Simulation summary

Ba1 N2 Sn2(0001) surface (#164) by r2SCAN+rVV10 → specific surface energy 0.2 J m⁻²
α-hafnium nitride iodide(001) surface by r2SCAN+D4 → specific surface energy 0.1 J m⁻²
Ca1 Ru1 Si1(001) surface (#129) by DFT (PBE) → specific surface energy 0.4 J m⁻²
Hf3Nb2B6 (Cmmm), (151) surface by DFT (r2SCAN) → specific surface energy 3.1 J m⁻²